Simulation summary

We ran r²SCAN on monoclinic BiGaS₃ (P2₁/m, no. 11) and found that its E_form is -0.58 eV/atom.
We ran OFR2 on cubic GaTaO₄ (F4̄3m, no. 216) and found that its E_form is -2.34 eV/atom.
When tetragonal GeSi₆C₇ (I4̄m2, no. 119) is calculated with GGA-PBEsol, the E_form is -0.18 eV/atom.
We ran r2SCAN+D3(BJ) on In2AgSn2 (P-3m1) and found that its E_form is 0.10 eV/atom.
We ran rev-vdW-DF2 on orthorhombic AgZnIn₂ (Amm2, no. 38) (remark: doubtful: it includes the strain energy of another functional's geometry) and found that its E_form is 0.03 eV/atom.
We ran vdW-DF3-opt2 on trigonal Pb₂Be₄S₃Se₃ (P3m1, no. 156) and found that its E_form is -0.68 eV/atom.
We ran r²SCAN on hexagonal SnO₂ (P6₃22, no. 182) and found that its E_form is -1.38 eV/atom. In the lab, SnO2 (tetragonal, P42/mnm) shows a formation enthalpy of -580.7 kJ/mol (298 K).
When orthorhombic Mg₃VO₄ (Cmmm, no. 65) is calculated with GGA-PBEsol (remark: not the ground state), the E_form is -2.44 eV/atom.
We ran r²SCAN on cubic MnFe₂In (Fm3̄m, no. 225) (remark: not the ground state) and found that its E_form is 0.26 eV/atom.
When tetragonal Sr₂SbBr (P4/mmm, no. 123) is calculated with r²SCAN, the E_form is -1.73 eV/atom.
When rhombohedral Lu₂Mn₃Fe (R3̄m, no. 166) is calculated with SevenNet-0 (machine-learned potential), the E_form is -0.06 eV/atom.
We ran optB88-vdW on tetragonal Y₄N₃ (I4/mmm, no. 139) (remark: doubtful: it includes the strain energy of another functional's geometry) and found that its E_form is -1.72 eV/atom.
We ran vdW-DF-C09 on rhombohedral CdSiS₃ (R3̄, no. 148) and found that its E_form is -0.73 eV/atom.
We ran r²SCAN on In3Al2P2As3 (Imm2) and found that its E_form is -0.48 eV/atom.
We ran HSE on calcium-intercalated graphite (CaC₆) and found that its E_form is -0.07 eV/atom.
When Ba2Ca2IBr7 (Cm) is calculated with PET-OMat-S+D3(BJ) (machine-learned potential), the E_form is -2.31 eV/atom.